Calculated properties

PET-OMat-S (machine-learned potential) predicts that diindium sulfide (In2S) [Cmcm] (-3% equibiaxial strain in (001)) (remark: without LO-TO splitting) has a highest phonon wavenumber at q = 0 (without LO–TO splitting) of 165 cm⁻¹.
r²SCAN predicts that InSbV2O8 [P2] (remark: without LO-TO splitting) has a highest phonon wavenumber at q = 0 (without LO–TO splitting) of 928 cm⁻¹.
PBEsol gives CaReF6 [R-3] (-1% equibiaxial strain in (11-20)) (remark: without LO-TO splitting) a highest phonon wavenumber at q = 0 (without LO–TO splitting) of 656 cm⁻¹.
PBEsol predicts that GaBP2 [P-4m2] (remark: without LO-TO splitting) has a highest phonon wavenumber at q = 0 (without LO–TO splitting) of 676 cm⁻¹.
PBEsol predicts that TaTi3CN [Cm] (remark: without LO-TO splitting) has a highest phonon wavenumber at q = 0 (without LO–TO splitting) of 708 cm⁻¹.
PBEsol predicts that HfRhNiCu [Pmmm] (+1.6% biaxial strain in the (001) plane, other dimensions held) (remark: without LO-TO splitting) has a highest phonon wavenumber at q = 0 (without LO–TO splitting) of 229 cm⁻¹.
HSE06 gives Rh2CoAl4 [R-3m] (remark: without LO-TO splitting) a highest phonon wavenumber at q = 0 (without LO–TO splitting) of 356 cm⁻¹.
r²SCAN predicts that Ba2N2Br [C2/c] (remark: without LO-TO splitting) has a highest phonon wavenumber at q = 0 (without LO–TO splitting) of 1288 cm⁻¹.